Simulation summary

Yb substituting for Al at the 180° domain wall on (10$\bar{1}$0) in wurtzite AlN (the zigzag inversion boundary IDB*, charge 0, one defect per 93 Å² of wall) was studied in PBEsol on r2SCAN+rVV10 geometries (remark: not checked against measurements), where its defect–domain-wall binding energy (positive = attractive) equals 0.050 eV and its absolute difference in defect energy between the two domains equals 0.000 eV.
Rh on Ga's site in wurtzite GaN (P63mc) (net spin 2 μB at charge 0 and 3 μB at charge -1) was studied in HSE06 (remark: such energies were too low in their lab check), where its vertical PL energy, conduction band electron captured by the defect at q = 0 equals 0.51 eV, its E$_{abs}$ for electron photoemission to the conduction band from q = -1 (vertical) equals 1.81 eV, its vertical emission energy for radiative hole capture at charge state -1 equals 1.41 eV and its Franck-Condon photoionization energy for hole release from charge 0 equals 2.70 eV.
Within transition-state theory on optB88-vdW//r2SCAN+rVV10, the reaction CF3COOH → O2CCF3* + H* on pristine Ru(0001) (1.01 nm² cell, gas at 10 Pa) (remark: r2SCAN+rVV10 missed its lab check on sticking probabilities; assumes that the H is carried off) is found to have a log10 of the net rate per site in s⁻¹ at 150 °C, ignoring competing reactions of 4.4, a log10 of the net rate per site in s⁻¹ at 250 °C, ignoring competing reactions of 4.3, a log10 of the net rate per site in s⁻¹ at 350 °C, ignoring competing reactions of 4.3 and a log10 of the net rate per site in s⁻¹ at 450 °C, ignoring competing reactions of 4.2.
The reaction [C2H5O]* + Mo(NtBu)2(NMe2)2 → NMe2* + [C2H5O]Mo(NtBu)2(NMe2) (Mo(NtBu)2(NMe2)2 = bis(tert-butylimido)bis(dimethylamido)molybdenum) at a full inhibitor layer of ethanol (bound by EtOH + OH* → C2H5O* + H2O; 5.4 per nm²), less one molecule per cell, on amorphous Al2O3 with 7.2 OH per nm² (1.11 nm² cell) was studied in ωB97M-V//r2SCAN+rVV10 (remark: not checked against measurements; crowded by its periodic images; from a constrained structure, not a true saddle; one patch of a glass that a learned potential made; the constraint may raise the top; the slab has a lower form), where its activation energy from the adsorbed state equals 1.77 eV.
Within ωB97M-V//ωB97X-D3(BJ), gaseous TiCl(OH) (name: chloro(hydroxo)titanium) is found to have a Ti 3d component of the MO emptied upon vertical ionization of 53 %, a Ti 4s component of the MO emptied upon vertical ionization of 42 % and an RMS radius of the orbital vacated by vertical ionization of 1.5 Å.
An O atom (of a hydroxyl; neighbours Zn at 2.06 Å (which has 5 O), Ga at 2.08 Å (5 O), In at 2.12 Å (6 O); H at 0.997 Å; 1.0 Å from the defect) at interstitial H (charge +1; as a hydroxyl; nearest metals Zn at 2.5 Å, Ga at 2.5 Å, In at 2.6 Å, Ga at 2.7 Å and In at 2.8 Å) in amorphous InGaZnO_x (In/Ga/Zn molar ratio 2/1/1) (1 eV broadening, energy scale calibrated to ZnO's measured peak) was studied in r2SCAN with half a core hole (remark: not checked against measurements; a learned potential made the glass), where its σ$_{peak}$ of the O K-edge absorption (single peak) equals 1.75 Mb.
the aqueous equilibrium [SiF(OH)4]⁻ ⇌ [SiO2F(OH)]²⁻ + H2O + H⁺ was studied in r2SCAN-D4/SMD//B3LYP-D4 with no outer waters and a literature proton hydration energy (remark: the same calculation in ωB97M-V/SMD missed its lab check; the method's mean absolute error on like measurements is 4.0 log units), where its pK_a at 25 °C equals 23.3.
Within r²SCAN, a Ga atom (neighbours O at 1.83, 1.84, 1.85 and 1.89 Å; nearest metal Ga at 3.12 Å; 6.7 Å from the defect) at an O vacancy holding one H (charge 0; as H on metal; the missing O was bonded to 1 In, 1 Ga and 2 Zn; nearest metals Ga at 1.6 Å, Zn at 1.9 Å, In at 2.6 Å, Zn at 2.6 Å and Zn at 3.6 Å) in amorphous InGaZnO_x (In/Ga/Zn molar ratio 1/3/2) (remark: a learned potential made the glass; it may ionize in a larger cell; this form is never the stable one in HSE06) is found to have a local s spin magnetization inside the PAW sphere of 0.003 electrons, a n$_p$↑ − n$_p$↓ within the atomic PAW sphere of 0.002 electrons and a net spin of d character in the atom's projector augmented-wave sphere of 0.000 electrons.
polar o-HfO$_2$ co-doped with cation-site Nb (6.25%) and anion-site N (3.12%) (stress-free, one quasi-random Hf30Nb2O62N2 cell, uniform polarization reversal with oxygen crossing the cation planes, through Pbcm) was studied in r2SCAN+rVV10 (remark: this method missed its lab check; real films switch at far lower fields), where its intrinsic coercive field for forward switching, from the steepest slope of the energy path equals 17.2 MV/cm and its intrinsic coercive field from the maximum slope of the switching path, backward equals 17.1 MV/cm.
Within r²SCAN, a substrate-free layer, 0.73 nm thick, parallel to the (111) plane of molybdenum (Mo) (Im$\bar{3}$m) (8 atomic layers) is found to have a relaxed interlayer distance between layers 1 and 2 from the top of 0.756 Å, a relaxed interlayer distance between layers 2 and 3 from the top of 0.776 Å and a relaxed interlayer distance between layers 3 and 4 from the top of 0.960 Å.
Within PBE0-D3(BJ)//ωB97X-D3(BJ), e + GaBr$_3$(CO) → CO + GaBr$_3$+ + 2e (dissociative ionization, gas phase) (remark: not checked against measurements) is found to have a thermochemical reaction threshold ΔE(0 K) of 10.51 eV.
The (331) surface of platinum dialuminide (PtAl$_2$) (Fm$\bar{3}$m) (outer planes as cut: Al/Pt/Al/Al at depths of 0.0/0.3/0.7/1.4 Å) was studied in r2SCAN+rVV10//rev-vdW-DF2 (remark: not checked against measurements), where its workfunction equals 4.52 eV.
rutile-structured TiO$_2$ with Ti-site co-substitution of 2 Al and 1 Mo per 8-f.u. supercell (lowest arrangement found, stress-free, space group Imm2) was studied in r2SCAN+rVV10 (remark: not checked against measurements), where its Δr$_{max}$(O) from the ideal site equals 0.08 Å.
The reaction O-H* + MoOF4 → O-MoF4(OH)* on amorphous Ta$_2$O$_5$ with 4.7 OH/nm² (1.27 nm² cell) was studied in optB88-vdW//r2SCAN+rVV10 (remark: r2SCAN+rVV10 missed its lab check on barriers; a lower path may exist; a proton moves first, over the path's highest saddle; one patch of a glass that a learned potential made; other bonds change too; the slab has a lower form), where its transition-state energy (relative to the separated reactants, after a proton's move) equals -1.35 eV.
Within r²SCAN, Fe_Al at the (110) APB in Al1 Ir1 (Pm$\bar{3}$m) (with a shift of 1/2[1-11], after sliding sideways from the ideal structure) (remark: not checked against measurements) is found to have an E$_{seg}$ at the site nearest the fault plane, negative for binding of 0.109 eV and a minimum segregation energy among sites near the fault, negative if attractive of 0.036 eV.
Within rev-vdW-DF2//r2SCAN+rVV10, the reaction O-H* + Ru(C6H6)(chd) → O-Ru(chd)(C6H6·H)* (Ru(C6H6)(chd) = (benzene)(1,3-cyclohexadiene)ruthenium) on amorphous WO$_3$ with an OH density of 4.1 nm⁻², as a model of native W oxide (1.46 nm² cell) (remark: not checked against measurements; one patch of a glass that a learned potential made) is found to have a ΔE$_r$ for forming the adsorbed products from the non-interacting reactants of -0.74 eV.
The reaction SiH4(g) → SiH3* + H* (dissociative adsorption; SiH3 goes to the In adatom and H to the In rest atom) at an adatom and the nearest rest atom (bare In and bare In) on clean InN(0001)-2×2 with In adatoms (1.30 nm² cell) was studied in rev-vdW-DF2//r2SCAN+rVV10 (remark: r2SCAN+rVV10 missed its lab check on barriers; other bonds change too), where its activation barrier relative to the adsorbed state equals 0.27 eV, its reverse activation barrier E$_a$(rev) equals 0.50 eV and its overall activation energy, largest rise from any state to a later one equals 0.27 eV.
a single gas-phase pair of neutral Ba and Au atoms (lowest electronic state found, relative to the separate atoms) was studied in scalar-relativistic PBE0 (remark: not checked against measurements), where its interaction energy ΔE$_{int}$ at 1.5 Å equals 38.14 eV, its interaction energy ΔE$_{int}$ at 1.6 Å equals 24.51 eV, its interaction energy ΔE$_{int}$ at 1.8 Å equals 9.594 eV, its interaction energy ΔE$_{int}$ at 2 Å equals 2.766 eV, its interaction energy ΔE$_{int}$ at 2.2 Å equals -0.388 eV and its interaction energy ΔE$_{int}$ at 2.4 Å equals -1.862 eV.
Sc at the coincidence interface of Al(111) with Ti-terminated TiN(111) (one solute atom per 0.90 nm², matched at 13:12 surface cells, rotated by 16.1°, TiN strained by -1.7% and -1.7%) was studied in RPBE (remark: the same calculation in r2SCAN missed its lab check; an idealized interface, with no sites tried inside the TiN; the fracture surfaces are metastable; the conductor would break within itself first), where its Rice-Wang strengthening energy per solute atom (positive = strengthening, negative = embrittling), solute remaining on the TiN surface equals 1.29 eV.
The reaction N-H* + SiMe3(NMe2) → N-SiMe2(NMe2)* + CH4 (first ligand exchange) on β-Si$_3$N$_4$(0001) with 6.0 surface NH$_2$ and 6.0 surface NH species per square nanometre (1.50 nm² cell) was studied in transition-state theory on ωB97M-V//r2SCAN+rVV10 (remark: r2SCAN+rVV10 missed its lab check on barriers), where its common logarithm of the rate constant in s⁻¹ for the adsorbed reactant to cross the barrier at 100 °C equals -22.0, its common logarithm of the rate constant in s⁻¹ for the adsorbed reactant to cross the barrier at 200 °C equals -15.1, its common logarithm of the rate constant in s⁻¹ for the adsorbed reactant to cross the barrier at 300 °C equals -10.6 and its common logarithm of the rate constant in s⁻¹ for the adsorbed reactant to cross the barrier at 400 °C equals -7.5.
Within rev-vdW-DF2//r2SCAN+rVV10, the etch step H(g) → H (on its neighbour Si), with none of the surface's bonds parted (the first reaction of H• near the Si-Si back bond of (*Si)3SiCl) on Si(111) with one Cl bonded to every outermost Si atom (1.15 nm² cell) (remark: r2SCAN+rVV10 missed its lab check on barriers; another bond may react more easily; semilocal DFT tends to lower or remove radicals' barriers; the saddle may be that of another motion) is found to have an activation barrier relative to the adsorbed state of 0.17 eV, a transition-state energy vs. reactants at infinite separation of 0.11 eV, a barrier height for the reverse reaction of 0.62 eV and an overall energy barrier (largest energy rise from any state to any later state) of 0.17 eV.
Within r²SCAN, polar orthorhombic (Pca21) ZrO$_2$ with Ba on 6.25% of the cation sites and compensating vacancies on 3.12% of the O sites ((001) film at 0% biaxial strain, one quasi-random Zr30Ba2O62 cell) (remark: not checked against measurements) is found to have a lattice parameter a of 5.331 Å, a lattice constant b of 5.072 Å and a cell parameter c of 5.160 Å.
Within transition-state theory on r2SCAN+rVV10, HfCl4 adsorbed on a full inhibitor layer of thiophene (bound by thiophene → C4H4S*; 2.7 per nm²), less one molecule per cell, on pristine W(110) (1.48 nm² cell) (remark: not checked against measurements; with estimated vibrations) is found to have a molecular desorption activation energy from the local Arrhenius slope at 250 °C of 2.59 eV, a log10 of the pre-exponential factor for molecular desorption in s⁻¹ at 250 °C of 18.3, a log10(k$_{des}$/s⁻¹) for molecular desorption at 150 °C of -12.6, a log10(k$_{des}$/s⁻¹) for molecular desorption at 250 °C of -6.7 and a log10(k$_{des}$/s⁻¹) for molecular desorption at 350 °C of -2.7.
the Σ5 (310)[001] symmetric tilt coincidence-site-lattice boundary in CsCl-type RuAl with W occupying the Al site (substituting on the most open Al site, one solute atom per 0.84 nm²) was studied in r²SCAN (remark: not checked against measurements), where its solute segregation energy, referenced to a substitutional site in bulk RuAl (negative values favour segregation) equals 1.05 eV.
Within r²SCAN, a nearest-neighbor F$_{\mathrm{O}}$–H$_{\mathrm{i}}$ pair in disilicon dinitride oxide (Si$_2$N$_2$O) (Cmc2$_1$) (charge -2) (remark: such values missed their lab check) is found to have an initial-state ΔBE(N 1s) vs. defect-free crystal (single atom at r = 2.3 Å from defect center) of -2.15 eV, an initial-state ΔBE(N 1s) vs. defect-free crystal (single atom at r = 2.6 Å from defect center) of -1.21 eV, an initial-state N 1s core-level shift (CLS) in binding energy vs. pristine bulk, mean over 2 atoms 2.8 Å from the defect centre of -1.96 eV, an initial-state ΔBE(N 1s) vs. defect-free crystal (single atom at r = 3.3 Å from defect center) of -1.33 eV, an initial-state ΔBE(N 1s) vs. defect-free crystal (single atom at r = 3.4 Å from defect center) of -1.50 eV and an initial-state ΔBE(O 1s) vs. defect-free crystal (single atom at r = 3.6 Å from defect center) of -1.27 eV.
Within RPBE on r2SCAN geometries, the (111) ISF in palladium (Pd) (Fm$\bar{3}$m) (under 3% compressive strain along the plane's normal, counting the work against that constant stress) (remark: not checked against measurements) is found to have a planar fault energy of 167 mJ/m².
Within a mean-field microkinetic model on optB88-vdW//rev-vdW-DF2 (worse than guessing on published processes), plasma-free, thermal ALD of MnP-type RhSi on its own Si-terminated (011) face (indexed with b < a < c), dosing Rh(CH$_2$CHCH$_2$)$_3$ before SiH$_3$N(CH$_3$)$_2$ (doses: 10 Pa for 2 s then 100 Pa for 10 s, with 5 s purges) (remark: this model missed its lab check; growth from the precursor alone may be false; the precursor already loosens a ligand as it lands; the model has no sink for the precursor's carbon, so any that stays limits growth; self-limited growth, with solid SiC favoured) is found to have a net growth per cycle (GPC) of Rh at 100 °C of 1.7 atoms/nm² and a net growth per cycle (GPC) of Si at 100 °C of 2.3 atoms/nm².
the 180° domain wall on (010) in polar orthorhombic (Pca21) HfO2 (with the tetragonal pattern reversed and the polar layers in register, which is locally Pbca, at +1% biaxial strain across the polar axis) was studied in PBEsol (remark: not checked against measurements), where its areal energy density of the domain wall equals -11.7 mJ/m², its energy barrier for collective wall migration by one step (O remains in its cation tetrahedron) equals 595.2 mJ/m² and its ΔP across the wall (O staying in its cation tetrahedron) equals 102.0 μC/cm².
NH$_3$ on clean amorphous InGaZnO$_4$ (coverage 0.86 per nm², intact) was studied in ωB97M-V//r2SCAN+rVV10 (remark: not checked against measurements; one small patch, and a learned potential made the glass), where its adsorption energy E$_{ads}$ (negative = exothermic) equals -1.60 eV.
Within r2SCAN ΔSCF on HSE06 geometries, a Si atom (bonded to 4 O at 1.59 to 1.62 Å; 4.3 Å into the amorphous SiO2 from the interface at the Si face (0001) of 4H-SiC) in a stack of model 3 of a 4H-SiC slab with SiO$_2$-covered polar surfaces (remark: atoms' shifts narrowly missed their lab check; one small model of the interface; the frozen core made Si's shifts 12% too large in test molecules; includes this model's interface dipole) is found to have a ΔE$_B$(Si 2p) referenced to the average line position inside the 4H-SiC layer of 2.68 eV.
Within HSE06 + transition-state theory with a kT/h prefactor, a Si dangling bond (backed by three Si, a centre of the Pb family) near the interface of nitrided SiO$_2$ on Si(001) (1.0 Å into the Si from interface 1, total charge 0, reaction: Si• + H2 → Si-H + H) (remark: one path at one site in one model; the released atom ends up bonded, not free; this method missed its lab check) is found to have a lg(k$_f$/s⁻¹), ZPE-corrected, at 125 °C of 10.7 and a lg(k$_f$/s⁻¹), ZPE-corrected, at 400 °C of 11.8.
the fcc Cu(111) / D022 Al3Nb(112) junction (listed from the bottom up, matched at 15:3 surface cells, strained by up to 2.1%, each crystal's close-packed rows turned from the last one's by 11°) was studied in PBEsol (remark: the same calculation in r2SCAN missed its lab check; an idealized interface), where its adhesion work of Al$_3$Nb atop Cu equals 3.02 J/m².